Compound, Symmetry, Theory, Atomic volume [Å³/atom]
MgRb4Br6, "R-3c, no. 167", r2SCAN+rVV10, 34.9